Simulation summary

1. a-InGaZnO4 (cooling rate 270 K/ps), O atom (bonded to 1 In and 2 Ga at 1.82 to 2.09 Å), pristine, quenched model 1: LAK on r²SCAN geometries (remark: such values missed their lab check; a learned potential made the glass) C_Q (e²qQ/h) of ¹⁷O 4.42 MHz
2. amorphous oxide with a metal composition of In:Ga:Zn = 3:1:1, O atom (bonded to 3 In; 3.95 Å from the defect) at an O vacancy (charge 0; the missing O was bonded to 2 In and 1 Ga; nearest metals Ga at 1.6 Å, In at 1.9 Å, In at 2.6 Å, In at 3.5 Å and In at 3.7 Å): HSE06 on r²SCAN geometries (remark: such values missed their lab check; a learned potential made the glass; it may ionize in a larger cell) C_Q (e²qQ/h) of ¹⁷O -3.27 MHz
3. amorphous In-Ga-Zn oxide (In:Ga:Zn = 1:3:6), O atom (bonded to 1 In, 1 Ga and 1 Zn; 3.46 Å from the defect) at an O vacancy (charge +2; the missing O was bonded to 1 In, 2 Ga and 1 Zn; nearest metals Zn at 2.3 Å, In at 2.6 Å, Ga at 2.8 Å, Ga at 2.9 Å and Ga at 3.1 Å): HSE06 on r²SCAN geometries (remark: such values missed their lab check; a learned potential made the glass) C_Q (e²qQ/h) of ¹⁷O 6.81 MHz
4. amorphous In-Ga oxide (In:Ga = 1:1), O atom (bonded to 3 In and 1 Ga; 3.98 Å from the defect) at interstitial H (charge -1; as H on metal; nearest metals In at 1.7 Å, In at 2.0 Å, Ga at 3.2 Å, Ga at 3.5 Å and In at 3.5 Å): LAK on r²SCAN geometries (remark: such values missed their lab check; a learned potential made the glass; usually not the lowest form at this charge; includes a lasting rearrangement of the glass) C_Q (e²qQ/h) of ¹⁷O -1.59 MHz
5. amorphous In-Ga-Zn oxide (In:Ga:Zn = 3:1:2), O atom (bonded to 1 In, 1 Ga and 1 Zn; to 2 In, 1 Ga and 1 Zn without the defect; 3.43 Å from the defect) at interstitial H (charge -1; as a hydroxyl; nearest metals Zn at 2.3 Å, In at 2.4 Å, In at 2.7 Å, In at 2.8 Å and In at 3.0 Å): HSE06 on r²SCAN geometries (remark: such values missed their lab check; a learned potential made the glass; metals trap two of the electrons, and in HSE06 such forms are almost never as stable as charge +1; includes a lasting rearrangement of the glass) C_Q (e²qQ/h) of ¹⁷O 3.54 MHz
6. amorphous Ga-Zn oxide (Ga:Zn = 1:5), O atom (bonded to 4 Zn; 2.69 Å from the defect) at an O vacancy (charge +2; the missing O was bonded to 1 Ga and 3 Zn; nearest metals Zn at 2.3 Å, Zn at 2.4 Å, Ga at 2.7 Å, Zn at 2.7 Å and Zn at 3.2 Å): LAK on r²SCAN geometries (remark: such values missed their lab check; a learned potential made the glass) C_Q (e²qQ/h) of ¹⁷O -1.88 MHz
7. amorphous InGaO_x (In/Ga = 3/1), O atom (bonded to 3 In and 1 Ga at 1.87 to 2.21 Å), pristine, quenched model 4: r2SCAN meta-GGA (remark: such values missed their lab check; a learned potential made the glass; the sign means little, as η is near 1) C_Q (e²qQ/h) of ¹⁷O -2.68 MHz, asymmetry parameter of the nuclear quadrupole interaction 0.98
8. amorphous oxide with a metal composition of In:Ga:Zn = 2:1:1, O atom (bonded to 1 In, 1 Ga and 2 Zn; 3.08 Å from the defect) at interstitial H (charge -1; as H on metal; nearest metals Zn at 1.6 Å, Zn at 1.7 Å, In at 2.6 Å, Ga at 2.9 Å and Zn at 3.2 Å): r2SCAN meta-GGA (remark: such values missed their lab check; a learned potential made the glass; usually not the lowest form at this charge; includes a lasting rearrangement of the glass; the sign means little, as η is near 1) C_Q (e²qQ/h) of ¹⁷O -3.71 MHz, asymmetry parameter of the nuclear quadrupole interaction 0.90
9. amorphous oxide with a metal composition of In:Ga:Zn = 1:2:1, O atom (bonded to 1 In, 1 Ga and 2 Zn; 3.69 Å from the defect) at interstitial H (charge -1; as H on metal; nearest metals In at 1.8 Å, Ga at 2.2 Å, Ga at 2.7 Å, Zn at 3.1 Å and In at 3.1 Å): LAK on r²SCAN geometries (remark: such values missed their lab check; a learned potential made the glass; usually not the lowest form at this charge) C_Q (e²qQ/h) of ¹⁷O -1.67 MHz
10. amorphous oxide with a metal composition of In:Ga:Zn = 3:2:1, O atom (bonded to 4 In; 3.26 Å from the defect) at an O vacancy (charge 0; the missing O was bonded to 2 In, 1 Ga and 1 Zn; nearest metals Zn at 1.7 Å, Ga at 1.7 Å, In at 2.6 Å, In at 3.0 Å and In at 3.7 Å): LAK on r²SCAN geometries (remark: such values missed their lab check; a learned potential made the glass) C_Q (e²qQ/h) of ¹⁷O 2.15 MHz
11. amorphous InZnO_x (In/Zn = 1/2), O atom (bonded to 1 In and 3 Zn at 1.97 to 2.07 Å), pristine, quenched model 2: HSE06 on r²SCAN geometries (remark: such values missed their lab check; a learned potential made the glass) C_Q (e²qQ/h) of ¹⁷O -1.35 MHz
12. amorphous oxide with a metal composition of In:Ga:Zn = 2:1:2, O atom (bonded to 2 In and 2 Zn; 3.49 Å from the defect) at an O vacancy holding one H (charge +1; as H on metal; the missing O was bonded to 3 In and 1 Zn; nearest metals Zn at 1.8 Å, In at 2.2 Å, In at 2.4 Å, In at 2.6 Å and In at 3.2 Å): LAK on r²SCAN geometries (remark: such values missed their lab check; a learned potential made the glass) C_Q (e²qQ/h) of ¹⁷O 3.44 MHz
13. amorphous oxide with a metal composition of In:Ga:Zn = 1:1:4, O atom (bonded to 1 In, 1 Ga and 1 Zn; 3.67 Å from the defect) at an O vacancy (charge 0; the missing O was bonded to 4 Zn; nearest metals Zn at 1.7 Å, Zn at 1.8 Å, Zn at 2.0 Å, Zn at 2.1 Å and Zn at 2.8 Å): HSE06 on r²SCAN geometries (remark: such values missed their lab check; a learned potential made the glass; the sign means little, as η is near 1) C_Q (e²qQ/h) of ¹⁷O 4.46 MHz
14. amorphous In-Ga-Zn oxide (In:Ga:Zn = 4:2:3), O atom (bonded to 1 In, 2 Ga and 1 Zn; 3.58 Å from the defect) at interstitial H (charge +1; as a hydroxyl; nearest metals Zn at 2.3 Å, Zn at 2.4 Å, Zn at 2.8 Å, In at 2.9 Å and Zn at 2.9 Å): HSE06 on r²SCAN geometries (remark: such values missed their lab check; a learned potential made the glass; the sign means little, as η is near 1) C_Q (e²qQ/h) of ¹⁷O -2.37 MHz
15. amorphous oxide with a metal composition of In:Ga:Zn = 1:1:2, O atom (bonded to 2 Ga and 1 Zn at 1.86 to 1.92 Å), pristine, quenched model 4: r2SCAN meta-GGA (remark: such values missed their lab check; a learned potential made the glass) C_Q (e²qQ/h) of ¹⁷O 3.56 MHz, asymmetry parameter of the nuclear quadrupole interaction 0.74
16. Ga2O3 (amorphous), O atom (bonded to 3 Ga; 2.94 Å from the defect) at an O vacancy (charge 0; the missing O was bonded to 3 Ga; nearest metals Ga at 1.5 Å, Ga at 1.6 Å, Ga at 2.5 Å, Ga at 3.3 Å and Ga at 3.3 Å): HSE06 on r²SCAN geometries (remark: such values missed their lab check; a learned potential made the glass) C_Q (e²qQ/h) of ¹⁷O 6.57 MHz